{"formula": "Cu", "sg": "Fm-3m", "case": "in tension along [100], other stresses relaxed", "xc": "r2SCAN meta-GGA", "interatomic distance for the most elongated Cu–Cu neighbor pair under 0% tensile strain [Å]": 2.527, "interatomic distance for the most elongated Cu–Cu neighbor pair under 1% tensile strain [Å]": 2.534, "interatomic distance for the most elongated Cu–Cu neighbor pair under 2.5% tensile strain [Å]": 2.546, "interatomic distance for the most elongated Cu–Cu neighbor pair under 5% tensile strain [Å]": 2.568, "interatomic distance for the most elongated Cu–Cu neighbor pair under 7.5% tensile strain [Å]": 2.592}